First-principles data

MgSiO$_3$ (001) in C2/m, 11.1 Å thin film / PBE+D3(BJ) (remark: doubtful: it includes the strain energy of another functional's geometry) / surface energy 1.79 J/m²
NaZnAs in P4/nmm, (100) surface, 6.2 Å film / DFT (PBEsol) / mean nearest-neighbour (NN) spacing 2.639 angstrom / slab thickness d between the centres of the outermost atoms 4.520 angstrom / minimum interatomic distance 2.391 angstrom